{"compound": "Ti₄AuSiN₂", "space_group": "P6̄m2", "system": "In replacing Si (In_{Si}), on 1 of 4 sublattice sites", "method": "DFT (LDA)", "average DOS within approximately ±0.4 eV of the Fermi level [states/eV per atom]": 0.505}
{"compound": "SnGe₄C(010) surface", "space_group": "Cm", "system": "3.8 Å slab", "method": "DFT-PBEsol", "E_vac − E_VBM [eV]": 4.7}
{"compound": "Pt6Zn8Al", "space_group": "R-3", "system": "(10-11) surface, 11.7 Å film", "method": "hybrid DFT (HSE06)", "average DOS within approximately ±0.2 eV of the Fermi level [states/eV per atom]": 0.297}
{"compound": "TiAl₂(100) surface", "space_group": "Pmmn", "system": "6.2 Å slab", "method": "DFT (LDA)", "average DOS within approximately ±0.2 eV of the Fermi level [states/eV per atom]": 0.855}
{"compound": "Y3Zn2Ga", "system": "(110) film, about 8 Å thick, with Al for the outermost Ga", "method": "HSEsol", "average DOS within approximately ±0.2 eV of the Fermi level [states/eV per atom]": 0.592}
{"compound": "AgZnGa(112̄0) surface", "space_group": "P3m1", "system": "5.8 Å slab", "method": "DFT-PBEsol", "remark": "doubtful", "average DOS within approximately ±0.2 eV of the Fermi level [states/eV per atom]": 0.361}
{"compound": "Ta₁₀Ge₅Si", "space_group": "F222", "system": "vanadium replacing Ta (4-fold site), on 1 of 20 sublattice sites", "method": "r2SCAN+D3(BJ)", "average DOS within approximately ±0.4 eV of the Fermi level [states/eV per atom]": 0.371}
{"compound": "Ga₂Se₅", "space_group": "C2/m", "system": "two-dimensional structure, 1 layer thick", "method": "DFT (LDA)", "E_vac − E_CBM [eV]": 4.1}
{"compound": "La₉ScSn₂", "space_group": "P4/mmm", "system": "neutral Sn vacancy (V_{Sn}), 24-atom host supercell", "method": "DFT (r2SCAN)", "average DOS within approximately ±0.4 eV of the Fermi level [states/eV per atom]": 1.388}
{"compound": "Si₂GeN₄", "space_group": "P2₁/m", "method": "hybrid DFT (HSE06)", "calculated direct band gap [eV]": 5.467}
{"compound": "TaSiC₂", "space_group": "Cm", "method": "HSE12s", "average DOS within approximately ±0.4 eV of the Fermi level [states/eV per atom]": 0.231}
{"compound": "YSc₂PtGa₃Ge₂", "space_group": "Amm2", "system": "neutral Ge vacancy (V_{Ge}), 36-atom host supercell", "method": "hybrid DFT (HSE06)", "average DOS within approximately ±0.4 eV of the Fermi level [states/eV per atom]": 0.309}
{"compound": "Ti₅Co₆Cu(001) surface", "space_group": "Immm", "system": "6.0 Å slab", "method": "PBEsol+DMFT", "calculated bandgap energy [eV]": 0.0}
{"compound": "LaNi2In", "space_group": "P63/mmc", "system": "Y substituting for La, 1 in 8", "method": "PET-OMAD-S (machine-learned potential)", "substitution energy E_sub [eV]": -0.2}
{"compound": "Y₂MnSe₃S", "space_group": "R3̄m", "method": "DFT-PBEsol", "maximum site-projected spin moment [Bohr magnetons]": 4.224, "mixing energy relative to Y₂MnS₄ and Y₂MnSe₄ in the Fd3̄m structure [meV atom⁻¹]": 2.447}
{"compound": "HfCrP", "space_group": "P6̄2m", "method": "PET-OMat-S (machine-learned potential)", "elastic stiffness coefficient c44 [GPa]": 154.1, "Poisson's ratio (Hill)": 0.226, "speed of sound (longitudinal, polycrystalline) [km/s]": 5.967, "transverse elastic wave velocity in the polycrystal [km/s]": 3.550, "Debye characteristic temperature from elastic data [K]": 482.3}
{"compound": "Ta₂PdAl₃", "space_group": "P6₃/mmc", "system": "neutral Pd-on-Al antisite defect (Pd_{Al}), 36-atom host supercell", "method": "DFT (r2SCAN)", "average DOS within approximately ±0.4 eV of the Fermi level [states/eV per atom]": 0.470}
{"compound": "Sr₂CdO₃(101̄0) surface", "space_group": "P3̄m1", "system": "15.4 Å slab", "method": "DFT (r2SCAN)", "remark": "doubtful: the cells may differ in a second way, such as a distortion that only some of them made, so their differences needn't come from the stated change", "E_vac − E_VBM [eV]": 3.6}
{"compound": "Y2Cr2C3", "space_group": "C2/m", "system": "N substituting for C (3-fold site), 1 in 12", "method": "PET-MAD-S 1.6 (machine-learned potential)", "substitution energy E_sub [eV]": -1.5}
{"compound": "Sc₃Ni₈Sn", "space_group": "Cm", "system": "neutral Sc-on-Ni antisite defect (Sc_{Ni}) (site 2 of 4), 36-atom host supercell", "method": "DFT (LDA)", "average DOS within approximately ±0.4 eV of the Fermi level [states/eV per atom]": 0.820}
{"compound": "IrNi(100) surface", "space_group": "I4₁/amd", "system": "3.6 Å slab", "method": "TM", "remark": "doubtful: it includes the strain energy of another functional's geometry", "surface energy σ [J m-2]": 3.2}
{"compound": "La₄B₂O₅", "space_group": "C2/m", "method": "PBEsol+D3(BJ)", "calculated bandgap energy [eV]": 0.0}
{"compound": "NaBTiO₄(100) surface", "space_group": "I4̄", "system": "7.4 Å slab", "method": "HISS", "calculated bandgap energy [eV]": 3.0}
{"compound": "MgCdZn₃Te₅(010) surface", "space_group": "Cm", "system": "6.6 Å slab", "method": "HISS+SOC", "remark": "doubtful: the step to a band edge, which was taken from another method's bands, may not hold here", "E_vac − E_CBM [eV]": 3.3}
{"compound": "Sr₂WAgO₆", "space_group": "C2/m", "system": "Ca replacing Sr (Ca_{Sr}), on 1 of 6 sublattice sites", "method": "DFT (r2SCAN)", "average DOS within approximately ±0.4 eV of the Fermi level [states/eV per atom]": 0.223}
{"compound": "ZrTi₃N₂", "space_group": "Amm2", "system": "neutral Ti vacancy (V_{Ti}) (site 2 of 2), 24-atom host supercell", "method": "r2SCAN+D3(BJ)-ATM+SOC", "average DOS within approximately ±0.4 eV of the Fermi level [states/eV per atom]": 0.560}
{"compound": "Hf₃Se", "space_group": "Cmcm", "system": "Sn replacing Hf (Sn_{Hf}) (15-fold site), on 1 of 18 sublattice sites", "method": "DFT (r2SCAN)", "average DOS within approximately ±0.4 eV of the Fermi level [states/eV per atom]": 0.599}
{"compound": "RbAg₃Se₂", "space_group": "C2/m", "system": "neutral Ag-on-Rb antisite defect (Ag_{Rb}), 36-atom host supercell", "method": "M06-SX", "calculated largest gap near E_F [eV]": 0.815, "calculated energy gap between occupied and unoccupied states [eV]": 0.815}
{"compound": "scheelite-type BaMoO₄", "system": "Ni replacing Mo (Ni_{Mo}), on 1 of 4 sublattice sites", "method": "r2SCAN+rVV10", "M_tot per cell [Bohr magnetons]": 4, "maximum site-projected spin moment [Bohr magnetons]": 1.525}
{"compound": "Mg₄CdTe₅(112̄0) surface", "space_group": "R3m", "system": "9.1 Å slab", "method": "DFT (r2SCAN)", "surface energy σ [J m-2]": 0.4}
{"compound": "TiAu₄", "space_group": "C2/m", "system": "Li replacing Ti (Li_{Ti}), on 1 of 6 sublattice sites", "method": "MACE-MPA-0 (machine-learned potential)", "substitution energy E_sub [eV]": 0.0}
{"compound": "Ta₈In₂SnPbC₄", "space_group": "Imm2", "method": "r2SCAN+rVV10", "average DOS within approximately ±0.4 eV of the Fermi level [states/eV per atom]": 0.430}